Within PBEsol, Ti$_4$MoWCr$_6$ (space group I4/mmm, tetragonal) is found to have a cell volume per atom of 13.4 A^3/atom.

Within r2SCAN+SOC, a (110)-oriented Hf$_3$Zr$_2$C$_2$N$_3$ surface (space group I4mm, tetragonal) (slab thickness = 6.8 Å) (remark: doubtful: it includes the strain energy of another functional's geometry) is found to have a surface energy of 1.69 J m⁻².

Within r2SCAN, a (10$\bar{1}$0)-oriented Mg$_3$VRh$_4$ surface (space group R$\bar{3}$m, rhombohedral) (slab thickness = 3.7 Å) is found to have an E$_{vac}$ − E$_F$ of 3.94 eV.

Within rMS-RPBEl, Pb at the In position (next to 1 As and 3 Sb) in In$_3$Ga$_2$AsSb$_4$ (space group P1, triclinic) (1-in-9 replacement) (remark: doubtful: it includes the strain energy of another functional's geometry) is found to have a substitution energy of 0.81 eV.

a (10$\bar{1}$0)-oriented CrGe surface (space group P6/mmm, hexagonal) (slab thickness = 5.7 Å) was studied in r2SCAN (remark: doubtful), where its calculated VBM–CBM gap equals 0.00 eV.

A neutral missing La atom in La$_2$PtPd$_5$ (space group Pbam, orthorhombic) (32-atom simulation cell) was studied in r2SCAN, where its mean radial displacement of the defect's first coordination shell (positive outward) equals -0.123 Å and its maximum change in position of a host atom equals 0.173 Å.

a (11$\bar{2}$0)-oriented FrLuS$_2$ surface (space group R$\bar{3}$m, rhombohedral) (slab thickness = 7.9 Å) was studied in HSE06, where its electron affinity (EA) equals 1.61 eV.

Cd2Zn2Hg2S5Te (space group P1) was studied in PET-OMat-S (machine-learned potential), where its transverse sound velocity v$_t$ of the polycrystalline aggregate equals 1.876 km/s and its Debye temperature Θ$_D$ from the average sound velocity equals 212.1 K.

Within HSE06+D3, Sb6S3Se2Te4 (space group Cm) is found to have a cell volume per atom of 28.8 A^3/atom.

a (100)-oriented CsCdInP$_2$ surface (space group C2/m, monoclinic) (slab thickness = 20.5 Å) was studied in rev-vdW-DF2, where its IP equals 3.71 eV.

Within N12, La at the Ba position in BaPd$_2$InAl (space group Cmme, orthorhombic) (1-in-6 replacement) is found to have a D(E) averaged from about 0.4 eV below to about 0.4 eV above E$_F$ of 0.566 states/eV per atom.

Within HSE06, the (100) surface of SrMg2InGe (space group I4mm) (6.8 Å film) is found to have a D(E) averaged from about 0.2 eV below to about 0.2 eV above E$_F$ of 0.358 states/eV per atom.

Within PET-OMat-S (machine-learned potential), TaCo$_4$Al$_3$ (space group I4/mmm, tetragonal) is found to have a formation energy of -0.53 eV/atom.

A neutral missing C atom (site 2 of 2) in Y$_6$C$_3$Se$_2$ (space group C2/m, monoclinic) (33-atom simulation cell) was studied in r2SCAN, where its mean radial displacement of the defect's first coordination shell (positive outward) equals 0.136 Å and its maximum change in position of a host atom equals 0.206 Å.

Within PBEsol+DMFT, Zr$_2$CrN$_3$ (space group Immm, orthorhombic) is found to have a max. long-lived d moment (PM state) of 2.409 μ_B and a largest instantaneous d-shell magnetic moment of 2.821 μ_B.

Within HSE06, a neutral Te-on-Pb antisite in Pb$_2$CdTe$_3$ (space group Immm, orthorhombic) (supercell size: 30 atoms, reference: pure elements) (remark: doubtful: it includes the strain energy of another functional's geometry) is found to have a defect formation enthalpy ΔH$_f$ of 2.16 eV.